formula, symmetry, functional, volume per atom [Å^3/atom]
orthorhombic Ni₃PtS₄, "Fmmm, No. 69", PET-OMat-S (machine-learned potential), 17
rhombohedral PdAl₄Si, "R3̄m, No. 166", r²SCAN, 17